DFT results

NiIrGe [#129], (001) face, 18.3 Å thick film
functional: DFT (PBEsol)
surface energy γ: 1.82 J/m²

FeCo3S8 [R-3], P substituting for S (next to 3 Co and 1 S), 1 in 16
functional: DFT (PBE)
electronic density of states near the Fermi level (within about 0.4 eV): 0.435 states/eV per atom
spin polarization near the Fermi level: 55.33 %
net spin magnetization integrated over the cell: 4.954 Bohr magnetons
maximum site-projected spin moment: 0.829 Bohr magnetons

Sc2Ge2S5 [#164]
functional: rev-vdW-DF2
calculated E_gap: 0.94 eV

Pt2SSe2Te [#8], (010) face, 3.8 Å thick film
functional: r2SCAN meta-GGA
remark: doubtful: it includes the strain energy of another functional's geometry
surface energy γ: 0.53 J/m²

MnVO4 [#65]
functional: HSE06 hybrid DFT
maximum site-projected spin moment: 2.656 Bohr magnetons

MgHgS2 [#160], neutral vacancy on the Hg sublattice, calculated in a cell of 28 atoms
functional: DFT (PBE)
remark: doubtful: the moment doesn't fit the electron count, so bands are partly filled on this k-mesh
net spin magnetization integrated over the cell: 0.975 Bohr magnetons
maximum site-projected spin moment: 0.214 Bohr magnetons

AlGa3As2P2 [Cmm2]
functional: r²SCAN+D3(BJ)
atomic volume: 21.4 Å3/atom

WMoSe2Te2 [Cm]
functional: rev-vdW-DF2
average interlayer distance d: 6.862 angstrom

delafossite CuInO2 [R-3m], (10-10) surface, 3.9 Å film
functional: DFT (PBE)
work function: 5.57 eV

Co2ZnSn [#123]
functional: DFT (PBEsol)
electronic density of states near the Fermi level (within about 0.2 eV): 0.658 states/eV per atom
avg. Fermi velocity v_F: 2.589 10⁵ m/s
spin polarization near the Fermi level: 10.79 %
maximum site-projected spin moment: 0.184 Bohr magnetons

Zr2NbC3 [#71]
functional: DFT (PBEsol)
remark: doubtful: it includes the strain energy of another functional's geometry
mixing energy relative to ZrC and NbC in the Fm-3m structure: -13.95 meV per atom

MgAl2H8 [#164], atomically thin sheet, thickness 1 layer
functional: HSEsol
calculated E_gap: 5.88 eV

GaAl2As3 [#156], neutral vacancy on the As sublattice (next to 3 Al and 1 Ga), vs. pure elements, 24 atoms/cell
functional: DFT-LDA
formation enthalpy: 3.66 eV

δ-Al3Ni2, (0001) face, 4.9 Å thick film
functional: r2SCAN meta-GGA
work function: 4.56 eV

HfSnO4 [Cmmm]
functional: DFT-LDA
calculated E_g^dir: 2.252 eV

theta-Al2O3, (100) face, 22.9 Å thick film
functional: DFT (PBEsol)
average distance from each atom to its closest neighbor: 1.798 angstrom
slab thickness between the outermost nuclei: 21.17 angstrom
shortest nearest-neighbor distance: 1.759 angstrom